Simulation summary

Compound  Space group  System  Functional  Remark  Result
gas-phase dissociation Ti(MeCp)Cl3 → Ti(MeCp)Cl2 + Cl  -  -  r2SCAN-D4//ωB97X-D3(BJ)  not checked against measurements  bond dissociation energy at 0 K 3.89 eV
β-Si₃N₄  P6₃/m  nitrogen self-interstitial, charge 0, spin 1/2, about Cs symmetry, nucleus: Si with 5 N at 1.74 to 1.83 Å, 1.83 Å from the atom with the most spin  DD-PBE0 on HSE06 geometries  -  ∫(ρ↑ − ρ↓) dV over the atom's Voronoi cell -0.001 electrons
free-standing (110) film of 5 cation layers cut from zinc blende (F-43m) ZnO  -  indexing cell: 4.5 × 4.5 × 4.5 Å, adsorbates: none  HSE06 on r2SCAN+rVV10 geometries  not checked against measurements; the k-mesh can miss a band edge  bulk-referenced electron affinity (average of the two surfaces) 4.67 eV
initially bare Si0.5Ge0.5(100), with buckled dimers (p(2×2)), after adsorbing 3.3 F per nm²  -  removal of one surface atom as SiF(g), cell area 1.23 nm²  RPBE//r2SCAN+rVV10  not checked against measurements; an upper bound; one random arrangement of the alloy  lowest removal energy found among the sites, with any ligands supplied by the surface 3.74 eV